DFT results

VTi2C in P63/mmc, hexagonal, neutral antisite vanadium on the Ti sublattice, 32-atom supercell by HSE03 (remark: doubtful: the cells may differ in a second way, such as a distortion that only some of them made, so their differences needn't come from the stated change) → density of states within about 0.4 eV of the Fermi energy 0.686 states/eV per atom
HgCdPdK2Cl8 in Cm, monoclinic by revPBE0 → calculated band-gap energy 4.18 eV
Cs3MnI5 in I4/mcm, neutral I vacancy (next to 1 Mn), 36-atom cell by r²SCAN → calculated maximum gap around the Fermi energy 2.297 eV, calculated energy gap between occupied and unoccupied states 0.224 eV
Pd2TiSc (110) in P4/mmm, tetragonal, 8.9 Å slab by SOGGA → electron work function 3.71 eV
SrIrZnO5 in C2/c by r²SCAN → density of states within about 0.4 eV of the Fermi energy 0.216 states/eV per atom, spin polarisation near the Fermi level 30.43 %, largest on-site spin moment 1.272 μB
CdCa2Sb2 (010) in Pnma, orthorhombic, 9.2 Å slab by WC → calculated band-gap energy 0.77 eV
Al5Ag2Sr in Immm, orthorhombic by vdW-DF-cx → density of states within about 0.4 eV of the Fermi energy 0.301 states/eV per atom
InAg2Au (100) in I-4m2, tetragonal, 8.3 Å slab by r²SCAN (remark: doubtful) → electron work function 4.27 eV
SnNb2 in I4/mmm, tetragonal by LDA → volume 18.5 Å³ per atom
MnPt3Sb8 in R-3, neutral H interstitial, 24-atom cell, from the pure elements by PET-OMat-S (machine-learned potential) (remark: not the ground state) → E_f 0.26 eV
RhNaS2 (10-10) in P-3m1, trigonal, 9.3 Å slab by rev-vdW-DF2 → VBM depth below vacuum 4.86 eV
Sc2TiSnN in P4/mmm, Fe substituting for Sn, 25% Fe by SCAN+rVV10 → density of states within about 0.4 eV of the Fermi energy 0.607 states/eV per atom